Simulation summary

| Formula | Symmetry | Case | Theory | Remark | Result |
|---|---|---|---|---|---|
| wurtzite AlN | P6₃mc | native N interstitial, charge 0, spin 1/2, about Cs symmetry, nucleus: Al with 4 N at 1.84 to 1.87 Å, 1.84 Å from the atom with the most spin | PBEsol on HSE06 geometries | - | ²⁷Al nuclear quadrupole coupling constant (NQCC) 5.01 MHz; ∫(ρ↑ − ρ↓) dV over the atom's Voronoi cell 0.012 electrons |
| Co | Fm3̄m | free-standing wire, 0.73 nm across and running along [100],, 14 atoms per repeat, 300 K, current along the wire | RPBE on rescaled PBEsol geometries | not checked against measurements | ballistic-limit conductance (chemical potential shift Δμ = -0.2 eV) 8.07 G₀; ballistic-limit conductance (chemical potential shift Δμ = -0.1 eV) 6.47 G₀; ballistic-limit conductance (chemical potential shift Δμ = +0.1 eV) 5.26 G₀; ballistic-limit conductance (chemical potential shift Δμ = +0.2 eV) 6.84 G₀ |
| Zr-substituted rutile TiO₂ (1 Zr_Ti per 8-f.u. cell) | - | (110) film clamped to the lattice of RuO2, space group P1, the ideal rutile cell's axes a ≤ b | PBEsol on r²SCAN+rVV10 geometries | this method missed its lab check; functionals give different space groups; for one orientation of the dopants | high-frequency dielectric constant along a 7.23; high-frequency dielectric constant along b 7.22; ε^∞_cc 8.19 |
| cubic Laves phase CuBe₂ | - | (111) top surface, current along [10-1], single crystal with fully diffuse surfaces | r²SCAN + a Boltzmann size-effect model | not checked against measurements; its bulk resistivity comes from a calculation that missed its lab check | ρ(295 K) of a square wire, w = h = 5 nm 27.7 μΩ·cm; ρ(295 K) of a square wire, w = h = 10 nm 16.5 μΩ·cm; ρ(295 K) of a square wire, w = h = 20 nm 10.7 μΩ·cm |
| α-quartz SiO2 | P3221 | Ga on Si's site next to N on O's site, charge 0, spin 1, about C1 symmetry, nucleus: O with 2 Si at 1.59 to 1.62 Å, 2.63 Å from the atom with the most spin | r²SCAN on HSE06 geometries | in a test radical the isotropic part was over 25% off the all-electron value | isotropic ¹⁷O hyperfine constant A_iso -9.08 MHz; anisotropic part b of the ¹⁷O hyperfine interaction (A∥ = a_iso + 2b) -3.06 MHz |
| XeF₂ on clean Si(100)-p(2×2) with buckled dimers | - | coverage 0.85 per nm², reacted: split into Xe (unbound) and 2 × F (on Si), 2 Xe-F bonds opened | RPBE-D3//r²SCAN+rVV10 | the same calculation in r2SCAN+rVV10 missed its lab check | reactive adsorption energy E_ads vs. gas-phase adsorbate (more negative = stronger binding) -7.66 eV |
| O-deficient, Nd-doped monoclinic Hf₀.₅Zr₀.₅O₂ (P21/c), 12.5% of cation sites holding Nd and 3.12% of O sites empty for charge neutrality | - | stress-free, one quasi-random Hf14Zr14Nd4O62 cell | PBEsol | not checked against measurements | one third of the trace of the optical dielectric tensor 5.02 |
| first intermediate in the aqueous cleavage of the Si-N bond of Si(OH)3-NHCH3 (a cluster model of SiCN) by water | - | 3 further explicit waters, in pure water, associative path; at this point: adduct | B3LYP-D4/C-PCM | - | length of the Si–N bond to the leaving group 1.939 Å |
| beta-Si₃N₄ | - | Bi incorporated on the Si sublattice, in its lowest form at each charge | HSE06 | the supercell may bias an open shell's anisotropy; not checked against measurements | formation energy change ΔE_form at the VBM for defect charge -2 and a -1.5% hydrostatic change in cell volume 272 meV; formation energy change ΔE_form at the VBM for defect charge -2 and a +1.5% hydrostatic change in cell volume -286 meV; ΔE_form (-2% biaxial strain, (001) plane, q = -2, E_F at VBM) 768 meV; ΔE_form (+2% biaxial strain, (001) plane, q = -2, E_F at VBM) -868 meV; formation enthalpy change of the defect in charge state -2 with uniaxial loading along [100] to -1% strain, preferred orientation, Fermi energy at the valence-band edge -2 meV; formation enthalpy change of the defect in charge state -2 with uniaxial loading along [100] to +1% strain, preferred orientation, Fermi energy at the valence-band edge -267 meV |
| an intermediate of the gas-phase ligand exchange WOF4 + BH3 → WH(O)F3 + BH2F | - | singlet, with both the old and the new bonds | ωB97M-V//ωB97X-D3(BJ) (ωB97X-V for some structures) | not checked against measurements | H(298 K) − ΣH(free reactants, 298 K) -43.1 kJ mol⁻¹ |
| wurtzite-type Al₀.₆₇Sc₀.₃₃N(0001) capacitor with Ti-terminated TiN(111) electrodes at zero bias | - | 16 cation planes thick, ordered alloy with zigzag chains of the rarer cation, rock-salt TiN strained to fit the film, abrupt single-domain model, at the interface that the polarization points toward | r²SCAN+rVV10 | not checked against measurements; the electrode is strained by up to 5.6% | surface density of contacts between the film's Sc and the electrode's Ti 25.3 per nm²; minimum distance between Sc in the film and Ti in the electrode 2.78 Å; average length of interfacial contacts between Sc atoms of the film and Ti atoms of the electrode 3.68 Å; surface density of contacts between the film's Al and the electrode's Ti 21.7 per nm²; minimum distance between Al in the film and Ti in the electrode 2.99 Å; average length of interfacial contacts between Al atoms of the film and Ti atoms of the electrode 3.01 Å |
| 2H-WSe₂ | P6₃/mmc | tungsten divacancy, 2H polytype, at the measured lattice, charge 0, atom: Se with 2 W at 2.47 to 2.54 Å, 2.5 Å from the defect | HSE06 ΔSCF on r²SCAN geometries | such values missed their lab check, which had only other elements | Se 3d core-level shift (CLS) referenced to the ideal bulk crystal -1.08 eV |